First-principles data

| formula | symmetry | system | theory | result |
|---|---|---|---|---|
| Ba₂LaAgF₈ | I4/mmm | - | r²SCAN | minimum optical phonon frequency ω_min at the Γ point (imaginary modes negative) 42.59 1/cm; average high-frequency dielectric constant 2.420; directionally averaged long-wavelength refractive index 1.556; Δn (n_e − n_o) 0.000 |
| MgCd3SSe3 | R3m | +1% biaxial strain in the (0001) plane | PET-OMat-S (machine-learned potential) | minimum optical phonon frequency ω_min at the Γ point (imaginary modes negative) 30.32 1/cm |
| alpha-SnSe | Pnma | +1.6% uniaxial strain along [100] | rVV10 | minimum optical phonon frequency ω_min at the Γ point (imaginary modes negative) 20.48 1/cm |
| ScBr2Cl | P1 | - | rVV10 | minimum optical phonon frequency ω_min at the Γ point (imaginary modes negative) 55.91 1/cm |
| Sr₂AgAuNi₂Si₄ | C222 | - | SevenNet-l3i5 (machine-learned potential) | minimum optical phonon frequency ω_min at the Γ point (imaginary modes negative) 47.66 1/cm |
| ordered CdCl₁.₅Br₀.₅ | Pmm2 | - | DFT-LDA | minimum optical phonon frequency ω_min at the Γ point (imaginary modes negative) 36.33 1/cm |
| L12 TiCo₃ | Pm3̄m | -3.6% biaxial strain in (111), no Poisson relaxation | MACE-MPA-0 (machine-learned potential) | minimum optical phonon frequency ω_min at the Γ point (imaginary modes negative) 176.8 1/cm |
| L12 VIr₃ | - | 9 GPa | HSE12+SOC | minimum optical phonon frequency ω_min at the Γ point (imaginary modes negative) 132.2 1/cm |
| Al₂SiS | I4̄2d | - | r²SCAN | minimum optical phonon frequency ω_min at the Γ point (imaginary modes negative) 128.6 1/cm; mean κ_lat (T = 300 K) 24.42 W/m·K; κ_lat ⊥ c at 300 K 24.43 W/m·K; c-axis component of the lattice thermal conductivity tensor at 300 K 24.40 W/m·K; mean phonon thermal conductivity κ_ph at 300 K, excluding phonon-isotope scattering 24.60 W/m·K |
| cubic Tl2SiF6 | Fm-3m | - | GGA-PBEsol | minimum optical phonon frequency ω_min at the Γ point (imaginary modes negative) 43.77 1/cm |
| SrCaAuZn | Amm2 | - | GGA-PBEsol | minimum optical phonon frequency ω_min at the Γ point (imaginary modes negative) 79.12 1/cm; total EPC strength λ 0.329; average distance an electron travels between collisions at 300 K 8.751 nm |
| LuIn₂Te₂S₂ | Cm | - | PET-OMAD-S (machine-learned potential) | minimum optical phonon frequency ω_min at the Γ point (imaginary modes negative) 16.38 1/cm |
| ZrSSe | P21/m | - | DFT-LDA | minimum optical phonon frequency ω_min at the Γ point (imaginary modes negative) 71.04 1/cm |
| ZnAu₂Al | P4/mmm | - | HSE | minimum optical phonon frequency ω_min at the Γ point (imaginary modes negative) 18.60 1/cm |
| NbWGeC₃ | P3m1 | - | r²SCAN | minimum optical phonon frequency ω_min at the Γ point (imaginary modes negative) 89.37 1/cm |
| AgIr₂Cu | P4/mmm | - | HSEsol | minimum optical phonon frequency ω_min at the Γ point (imaginary modes negative) 65.77 1/cm |
| SrAgSi₃ | I4mm | - | HSE | minimum optical phonon frequency ω_min at the Γ point (imaginary modes negative) 104.1 1/cm |
| ordered Mg₀.₇₅Cd₀.₂₅ | Fm3̄m | lattice parameters set to Mg₃Nd values | SevenNet-0 (machine-learned potential) | minimum optical phonon frequency ω_min at the Γ point (imaginary modes negative) 44.89 1/cm |
| Cs₂LiAuF₆ | I4/mmm | - | r²SCAN+D3(BJ) | minimum optical phonon frequency ω_min at the Γ point (imaginary modes negative) 63.39 1/cm; average high-frequency dielectric constant 2.616; directionally averaged long-wavelength refractive index 1.618; Δn (n_e − n_o) -0.114 |
| Zr₅Mo | C2/m | +2.4% isotropic strain within the (001) plane | r²SCAN | minimum optical phonon frequency ω_min at the Γ point (imaginary modes negative) -42.63 1/cm |
| TiPtTe4 | P-3m1 | - | r²SCAN+D3(BJ) | minimum optical phonon frequency ω_min at the Γ point (imaginary modes negative) 29.50 1/cm |
| RhCu₂Al | I4/mmm | - | HSE | minimum optical phonon frequency ω_min at the Γ point (imaginary modes negative) 146.5 1/cm |
| Ti₃NbN₄ | I4/mmm | - | GFN1-xTB (tight binding) | minimum optical phonon frequency ω_min at the Γ point (imaginary modes negative) 150.3 1/cm |
| HfSc₃Ga₄Sb₄ | I4mm | lattice parameters set to HfTi₃Ga₄Sb₄ values | GGA-PBEsol | minimum optical phonon frequency ω_min at the Γ point (imaginary modes negative) 63.30 1/cm |
| Ca₂CdAsSb | Cmc2₁ | - | GGA-PBEsol | minimum optical phonon frequency ω_min at the Γ point (imaginary modes negative) 52.56 1/cm |
| alpha-ThSi2-type LaGe2 | I41/amd | +1.5% uniaxial strain along [001], other dimensions held | HSE | minimum optical phonon frequency ω_min at the Γ point (imaginary modes negative) 60.57 1/cm |
| MgHgZnCdTe₄ | Cm | -3% biaxial strain in (010), no Poisson relaxation | GGA-PBEsol | minimum optical phonon frequency ω_min at the Γ point (imaginary modes negative) 17.33 1/cm |
| LuMo₅ | P4/mmm | ε_[100] = +0.5%, uniaxial | HSE | minimum optical phonon frequency ω_min at the Γ point (imaginary modes negative) 59.15 1/cm |
| Ti₂ZrVGe₂ | P4̄m2 | -0.5% isotropic strain within the (001) plane | GGA-PBEsol | minimum optical phonon frequency ω_min at the Γ point (imaginary modes negative) 109.8 1/cm |
| Sc₅Nb₂O₁₂ | C2/m | - | PET-MAD-S 1.6 (machine-learned potential) | minimum optical phonon frequency ω_min at the Γ point (imaginary modes negative) 107.8 1/cm |
| CdZn₄S₃Te₂ | R3m | -0.75% isotropic strain within the (112̄0) plane | Stillinger-Weber (force field) | minimum optical phonon frequency ω_min at the Γ point (imaginary modes negative) 42.35 1/cm |
| Zr₃SiC | Pm3̄m | - | GGA-PBEsol | minimum optical phonon frequency ω_min at the Γ point (imaginary modes negative) 67.30 1/cm |